r²SCAN+rVV10 gives the (010) surface of Fe3Al2Ge in C2/m a specific surface energy of 1.65 J/m2.